When tin iridium sulfide (SnIrS<sub>4</sub>) [C2/m] is calculated with r2SCAN+rVV10, the mean Sn Bader volume is 15.0 Å³, the mean Ir Bader volume is 15.3 Å³ and the mean S Bader volume is 23.0 Å³.
We ran DFT-r2SCAN on Sc2Co5ZnB2 [P4/mbm] and found that its mean Sc Bader volume is 9.5 Å³, its mean Co Bader volume is 12.5 Å³, its mean Zn Bader volume is 12.9 Å³ and its mean B Bader volume is 8.3 Å³.
When potassium bismuth tantalum oxide (K<sub>3</sub>BiTa<sub>2</sub>O<sub>9</sub>) [P-3m1] is calculated with DFT-r2SCAN, the mean K Bader volume is 16.0 Å³, the mean Bi Bader volume is 11.9 Å³, the mean Ta Bader volume is 9.0 Å³ and the mean O Bader volume is 13.4 Å³.
When intermetallic Y<sub>2</sub>Zn<sub>3</sub>Al [Imm2] is calculated with DFT-r2SCAN, the mean Y Bader volume is 17.4 Å³, the mean Zn Bader volume is 24.2 Å³ and the mean Al Bader volume is 18.4 Å³.
We ran r2SCAN+rVV10 on bismuth scandium telluride (BiSc<sub>6</sub>Te<sub>5</sub>) [C2/m] and found that its mean Bi Bader volume is 39.7 Å³, its mean Sc Bader volume is 12.6 Å³ and its mean Te Bader volume is 38.0 Å³.
We ran DFT-r2SCAN on neodymium magnesium germanide (Nd<sub>2</sub>MgGe<sub>2</sub>) [P4/mbm] and found that its mean Nd Bader volume is 22.7 Å³, its mean Mg Bader volume is 14.3 Å³ and its mean Ge Bader volume is 31.4 Å³.
We ran DFT-r2SCAN on calcium hafnium hydride (Ca<sub>2</sub>HfH<sub>8</sub>) [Imm2] and found that its mean Ca Bader volume is 12.6 Å³, its mean Hf Bader volume is 12.5 Å³ and its mean H Bader volume is 8.3 Å³.
When intermetallic Hf<sub>3</sub>CuBi [C2/m] is calculated with DFT-r2SCAN, the mean Hf Bader volume is 18.4 Å³, the mean Cu Bader volume is 18.7 Å³ and the mean Bi Bader volume is 31.5 Å³.
We ran DFT-r2SCAN on intermetallic TaPd<sub>4</sub>Cu<sub>5</sub> [P-1] and found that its mean Ta Bader volume is 13.0 Å³, its mean Pd Bader volume is 15.9 Å³ and its mean Cu Bader volume is 11.7 Å³.
We ran DFT-r2SCAN on BaBPO5 [P3121] and found that its mean Ba Bader volume is 23.4 Å³, its mean B Bader volume is 1.2 Å³, its mean P Bader volume is 2.8 Å³ and its mean O Bader volume is 15.1 Å³.
When intermetallic Mg<sub>2</sub>ZnGa<sub>3</sub> [Fmmm] is calculated with DFT-r2SCAN, the mean Mg Bader volume is 6.7 Å³, the mean Zn Bader volume is 21.1 Å³ and the mean Ga Bader volume is 24.3 Å³.
We ran DFT-r2SCAN on YPt4Ge12 [Im-3] and found that its mean Y Bader volume is 17.5 Å³, its mean Pt Bader volume is 22.2 Å³ and its mean Ge Bader volume is 17.9 Å³.
When barium iron oxide (BaFeO<sub>4</sub>) [Pnma] is calculated with r2SCAN+U, the mean Ba Bader volume is 23.3 Å³, the mean Fe Bader volume is 7.4 Å³ and the mean O Bader volume is 15.1 Å³.
When francium sodium ytterbium chloride (Fr<sub>2</sub>NaYbCl<sub>6</sub>) [Fm-3m] is calculated with r2SCAN+rVV10, the mean Fr Bader volume is 41.4 Å³, the mean Na Bader volume is 8.8 Å³, the mean Yb Bader volume is 13.4 Å³ and the mean Cl Bader volume is 32.6 Å³.
When rubidium thallium manganese bromide (RbTl<sub>2</sub>MnBr<sub>6</sub>) [P1] is calculated with r2SCAN+U+rVV10, the mean Rb Bader volume is 28.8 Å³, the mean Tl Bader volume is 32.3 Å³, the mean Mn Bader volume is 11.0 Å³ and the mean Br Bader volume is 36.7 Å³.
When MgRh4Zn2In [P4/mmm] is calculated with DFT-r2SCAN, the mean Mg Bader volume is 5.0 Å³, the mean Rh Bader volume is 18.4 Å³, the mean Zn Bader volume is 11.4 Å³ and the mean In Bader volume is 13.8 Å³.
We ran DFT-r2SCAN on F1 O2 Rb1 S1 [P2<sub>1</sub>/m] and found that its mean Rb Bader volume is 26.4 Å³, its mean S Bader volume is 13.1 Å³, its mean O Bader volume is 18.5 Å³ and its mean F Bader volume is 16.6 Å³.
We ran DFT-r2SCAN on Y2Rh5CuB2 [P4/mbm] and found that its mean Y Bader volume is 12.8 Å³, its mean Rh Bader volume is 17.1 Å³, its mean Cu Bader volume is 13.0 Å³ and its mean B Bader volume is 7.9 Å³.
We ran DFT-r2SCAN on intermetallic BaSrCu<sub>2</sub>Sn<sub>4</sub> [Amm2] and found that its mean Ba Bader volume is 27.2 Å³, its mean Sr Bader volume is 20.7 Å³, its mean Cu Bader volume is 18.7 Å³ and its mean Sn Bader volume is 31.5 Å³.
We ran r2SCAN+rVV10 on K3 Np1 Sb2 Te6 [C2/m] and found that its mean K Bader volume is 22.6 Å³, its mean Np Bader volume is 24.3 Å³, its mean Sb Bader volume is 25.4 Å³ and its mean Te Bader volume is 47.6 Å³.
When BaGaBi3 [Pmn21] is calculated with r2SCAN+rVV10, the mean Ba Bader volume is 29.6 Å³, the mean Ga Bader volume is 22.8 Å³ and the mean Bi Bader volume is 38.2 Å³.
We ran r2SCAN+rVV10 on C7H9NO2 [P-1] and found that its mean C Bader volume is 9.0 Å³, its mean H Bader volume is 4.9 Å³, its mean O Bader volume is 16.1 Å³ and its mean N Bader volume is 14.0 Å³.
When potassium neptunium zirconium telluride (K<sub>3</sub>NpZr<sub>2</sub>Te<sub>6</sub>) [P-1] is calculated with r2SCAN+rVV10, the mean K Bader volume is 21.9 Å³, the mean Np Bader volume is 23.5 Å³, the mean Zr Bader volume is 16.8 Å³ and the mean Te Bader volume is 45.5 Å³.
We ran DFT-r2SCAN on intermetallic Y<sub>2</sub>PdPt [P4/mmm] and found that its mean Y Bader volume is 14.9 Å³, its mean Pd Bader volume is 26.0 Å³ and its mean Pt Bader volume is 29.1 Å³.
When intermetallic La<sub>3</sub>Ir<sub>2</sub>Cu<sub>4</sub> [C2/m] is calculated with DFT-r2SCAN, the mean La Bader volume is 21.4 Å³, the mean Ir Bader volume is 26.6 Å³ and the mean Cu Bader volume is 17.6 Å³.
When terbium osmium bromide (Tb<sub>4</sub>OsBr<sub>4</sub>) [C2/c] is calculated with r2SCAN+rVV10, the mean Tb Bader volume is 19.0 Å³, the mean Os Bader volume is 33.8 Å³ and the mean Br Bader volume is 34.5 Å³.
When As2 Co1 Mg1 O7 [P2<sub>1</sub>/c] is calculated with r2SCAN+U, the mean Mg Bader volume is 4.9 Å³, the mean Co Bader volume is 10.6 Å³, the mean As Bader volume is 7.4 Å³ and the mean O Bader volume is 14.8 Å³.
When Ge1 La2 Ni4 Si3 [P-4m2] is calculated with DFT-r2SCAN, the mean La Bader volume is 19.8 Å³, the mean Ni Bader volume is 14.6 Å³, the mean Ge Bader volume is 16.4 Å³ and the mean Si Bader volume is 16.3 Å³.
We ran r2SCAN+rVV10 on I7 Po1 Sc3 [P3m1] and found that its mean Sc Bader volume is 11.6 Å³, its mean Po Bader volume is 46.4 Å³ and its mean I Bader volume is 45.8 Å³.
When intermetallic Hf<sub>3</sub>NiIr<sub>2</sub>Al<sub>3</sub> [P-62m] is calculated with DFT-r2SCAN, the mean Hf Bader volume is 13.3 Å³, the mean Ni Bader volume is 24.5 Å³, the mean Ir Bader volume is 28.0 Å³ and the mean Al Bader volume is 9.2 Å³.
When As1 Sb1 Se2 Y4 [P2/m] is calculated with r2SCAN+rVV10, the mean Y Bader volume is 16.1 Å³, the mean Sb Bader volume is 38.9 Å³, the mean As Bader volume is 33.8 Å³ and the mean Se Bader volume is 32.8 Å³.
We ran r2SCAN+rVV10 on I3 N1 Sr3 [C2/m] and found that its mean Sr Bader volume is 21.5 Å³, its mean N Bader volume is 24.0 Å³ and its mean I Bader volume is 53.1 Å³.